1. La on Al's site in a stack of amorphous Al2O3 between TiN(001) electrodes, 3.0 Å from the electrode's outer plane at interface 1, at a site bonded to 4 O, 8.6×10¹³ per cm²: LAK (remark: one site in one model; includes a wider rearrangement of the stack; only its sign was checked against measurements) Δφbn (positive if EWF rises) 0.12 eV
2. an O vacancy in a stack of amorphous Al2O3 between Ru(0001) electrodes, 2.1 Å from the electrode's outer plane at interface 1, at a site bonded to 2 Al + 1 Ru, 10.5×10¹³ per cm²: LAK (remark: one site in one model; only its sign was checked against measurements) Δφbn (positive if EWF rises) -0.51 eV
3. interstitial oxygen in a stack of amorphous HfO2 sandwiched between W(110) electrodes, 3.4 Å inside the electrode from interface 1, 8.8×10¹³ per cm²: HSE (remark: one site in one model; includes a wider rearrangement of the stack; only its sign was checked against measurements) Δφbn (positive if EWF rises) -0.06 eV
4. Y at Hf's lattice site in an m-HfO2(010) stack between TiN(001) electrodes, 2.8 Å from the electrode's outer plane at interface 1, at a site bonded to 7 O, 9.4×10¹³ per cm²: GGA-PBEsol (remark: one site in one model; only its sign was checked against measurements) Δφbn (positive if EWF rises) 0.21 eV
5. TiN(001)/m-ZrO2(010)/TiN(001) stack with an interstitial O, 2.0 Å from the electrode's outer plane at interface 1, 9.2×10¹³ per cm²: HSE (remark: one site in one model; the defect moves or rebonds away from this site; only its sign was checked against measurements) Δφbn (positive if EWF rises) 0.27 eV
6. N vacancy in a stack of orthorhombic Hf0.5Zr0.5O2 between TiN(111) electrodes with 5.6 more O per nm², 3.5 Å inside the electrode from interface 1, at a site bonded to 6 Ti, 6.3×10¹³ per cm²: LAK (remark: one site in one model; the oxide holds a little charge at the Fermi level; only its sign was checked against measurements) Δφbn (positive if EWF rises) -0.01 eV
7. interstitial C in a stack of amorphous Al2O3 sandwiched between Mo(110) electrodes, with an excess of 6.2 O per nm², in the electrode's outer plane at interface 1, 8.9×10¹³ per cm²: r²SCAN (remark: one site in one model; only its sign was checked against measurements) Δφbn (positive if EWF rises) 0.18 eV
8. interstitial F in a stack of amorphous HfO2 and amorphous SiO2 between TiN(001) electrodes with 1.7 more O per nm², 1.8 Å from the electrode's outer plane at interface 1 (with the amorphous HfO2), 8.6×10¹³ per cm²: r²SCAN (remark: one site in one model; includes a wider rearrangement of the stack; only its sign was checked against measurements) Δφbn (positive if EWF rises) -0.17 eV
9. O-for-N substitution in the TiN(001)/a-Ta2O5/TiN(001) stack, 4.2 Å inside the electrode from interface 1, at a site bonded to 6 Ti, 8.6×10¹³ per cm²: LAK (remark: one site in one model; the oxide holds a little charge at the Fermi level; only its sign was checked against measurements) Δφbn (positive if EWF rises) 0.02 eV
10. Ru vacancy in a stack of amorphous HfO2 between Ru(0001) electrodes, 4.2 Å inside the electrode from interface 1, at a site bonded to 12 Ru, 10.5×10¹³ per cm²: HSE (remark: one site in one model; run without spin; only its sign was checked against measurements) Δφbn (positive if EWF rises) -0.05 eV
11. Cl on O's site in a stack of amorphous Al2O3 between W(110) electrodes with 6.2 more O per nm², 1.8 Å from the electrode's outer plane at interface 1, at a site bonded to 1 Al + 3 W, 8.8×10¹³ per cm²: LAK (remark: one site in one model; the defect moves or rebonds away from this site; includes a wider rearrangement of the stack; another form of the defect shifts it differently; only its sign was checked against measurements) Δφbn (positive if EWF rises) 0.84 eV
12. F-for-O substitution in the TaN(001)/a-Al2O3/TaN(001) stack, 2.0 Å from the electrode's outer plane at interface 1, at a site bonded to 2 Al + 1 Ta, 8.0×10¹³ per cm²: LAK (remark: one site in one model; only its sign was checked against measurements) Δφbn (positive if EWF rises) -0.22 eV